First-principles data

## orthorhombic antipolar ZrO$_2$ (space group No. 61, Pbca) containing germanium on 12.5% of its cation sites, 0 GPa, Zr$_{28}$Ge$_4$O$_{64}$ quasirandom supercell, single configuration
r2SCAN+rVV10 results
mean q$_B$(Ge): 2.50 e
mean q$_B$(Zr): 2.69 e
mean q$_B$(O): -1.33 e

## gaseous TiCl4(OH2), name: aquatetrachlorotitanium
ωB97M-V//ωB97X-D3(BJ) results
Ti(3d) character of the attached electron's orbital at the anion's equilibrium geometry: 76 %
Cl(3p) character of the attached electron's orbital at the anion's equilibrium geometry: 16 %
fraction of the relaxed anion's excess-electron orbital outside the occupied free-atom shells: 8 %
r$_{rms}$ of the extra electron's orbital in the relaxed anion: 1.3 Å

## one Mo atom replacing one Al atom 2.3 Å under the Al-terminated (001) face of theta-phase CuAl$_2$
rev-vdW-DF2 results
height of Mo relative to the top atomic plane of the clean surface: -2.35 Å
Δr(Mo) relative to the lattice site: 0.21 Å
shortest d(Mo–Al): 2.60 Å
shortest d(Mo–Cu): 2.66 Å
Bader net atomic charge Q(Mo): -0.65 e
largest host-lattice atomic displacement u$_{max}$: 0.39 Å

## silicon vacancy (V_Si) in the vicinity of the Si(001)-Si$_4$O$_5$N$_2$ interface, 4-fold Si-coordinated site in Si, 1.8 Å away from interface 2, E$_F$ = E$_V$(Si), μ from elemental Si
DFT-r2SCAN results
remark: one site in one model; not checked against measurements
formation energy, charge state +2: 3.87 eV

## bare W(110) slab, 1,3-diisopropylimidazol-2-ylidene adsorbed, slab cell with a surface area of 1.13 nm²
r2SCAN+rVV10 results
nearest-neighbor distance from the molecule's C to surface W: 2.13 Å
nearest-neighbor distance from the molecule's N to surface W: 2.12 Å
maximum adsorption-induced C–N bond stretching in the molecule: 8 %
Bader net charge of the adsorbate: -1.22 e

## CH2C(CH)O adsorbed on Ru(10-15)
optB88-vdW//rev-vdW-DF2 results
remark: the same calculation in rev-vdW-DF2 missed its lab check
E$_{form}$ (ref. CH$_4$(g), H$_2$O(g), H$_2$(g)): 2.16 eV

## monoclinic-phase HfO$_2$($\bar{1}$11) without adsorbates, one impact of a neutral 25 eV Cl atom, incident along the normal, aimed at a point 0.1 Å from the highest Hf atom, on a line that passes 1.69 Å from O at the top and 0.10 Å from Hf 0.9 Å below the top, slab at 0 K
r2SCAN molecular dynamics results
remark: one trajectory, not a mean
kinetic energy of the retained atoms at the end of the 163 fs run: 4.87 eV
ΔE$_{pot}$ at end of run (163 fs): 9.53 eV
total energy absorbed by the damping that represents the bulk at the final time of 163 fs: 0.52 eV

## SiO2 on Si(001), Si dangling bond (backed by three Si, a model of the Pb1 centre) near the interface, 0.6 Å into the Si from interface 2, total charge 0, reaction: Si-H + H′2 → Si-H′ + HH′
HISS results
remark: one path at one site in one model; the same calculation in HSE06 missed its lab check
E$_a$ (forward): 2.72 eV
reverse reaction barrier: 2.90 eV
reaction energy, ΔE: -0.18 eV

## gaseous AlMe(OMe)2, name: dimethoxo(methyl)aluminium
B2GP-PLYP-D3(BJ)//ωB97X-D3(BJ) results
remark: not checked against measurements; the ion is at best metastable
adiabatic electron affinity E$_{ea}$: -0.10 eV
vertical detachment energy (VDE) of the anion: 0.87 eV

## Hf$_{0.25}$Zr$_{0.75}$O$_2$:Gd (12.5 cat%) in the monoclinic P21/c phase with compensating V_O on 3.12% of sites, 0 GPa, Zr$_{21}$Hf$_7$Gd$_4$O$_{62}$ quasirandom supercell, single configuration
DFT-HSE06 results
remark: not checked against measurements
minimum pseudocubic lattice parameter: 5.194 Å
intermediate pseudocubic lattice parameter: 5.227 Å
maximum pseudocubic lattice parameter: 5.348 Å

## CuCo2S4 [Fd-3m], r2SCAN structure
LAK + Boltzmann transport with a constant mean free path results
remark: the same calculation in r2SCAN missed its lab check
ordinary Hall effect (OHE) coefficient at 295 K (weak field, negative for electrons): 6.04 ×10⁻¹⁰ m³/C

## first transition state in the aqueous cleavage of the Si-N bond of SiF-NH at a corner of the cage Si4(NH)6, whose other corners bear H (a cluster model of silicon nitride) by HF with H3O⁺, 3 further explicit waters, etchant at 1 mol/L, its parts already together, associative path; at this point: Si-F forms and 2 H transfers
B3LYP-D4/C-PCM results
Si(central)–N(leaving) bond length: 1.855 Å
magnitude of the imaginary frequency ν‡: 162 cm^-1
r(Si–F, forming): 2.370 Å
∠(incoming group···central atom–leaving group): 174 degrees